bare monoclinic-phase HfO₂ (001) substrate, surface Hf atom (bonded to 7 O; 1.2 Å below the adsorbate-free surface's top heavy atom) beside reacted F2 (split into 2 × F (on Hf)), at a coverage of 0.95/nm² | r2SCAN ΔSCF on r2SCAN+rVV10 geometries (remark: its lab check passed, but had no case like this; the surface is metastable, as it has a lower form; its calibration, in a metal, may not carry over; other products may be lower; less sure for a transition metal in a compound) | Hf 4f7/2 BE (vs. E_vac of the adsorbate-free surface, one-point calibration to experiment) 21.99 eV